DFT results

Mg2NiO3 [C2/m] | r2SCAN+U+rVV10 | mass density 4.69 g/cc | E_hull (compound itself excluded from the hull) 8 meV per atom